{"compound": "(1 0 0) tetragonal Hf2TaSi2 surface", "space_group": "P4/mbm, #127", "system": "d_slab = 13.6 Å", "method": "rMS-RPBEl", "electronic DOS in a window of about ±0.2 eV centered on the Fermi energy [states/eV per atom]": 0.674}
{"compound": "(1 0 1) tetragonal NdCo2As2 surface", "space_group": "I4/mmm, #139", "system": "d_slab = 3.7 Å", "method": "PBEsol", "electronic DOS in a window of about ±0.2 eV centered on the Fermi energy [states/eV per atom]": 1.450, "spin polarization around the Fermi energy [%]": -5.77, "highest spin moment of any atom [μB]": 3.044}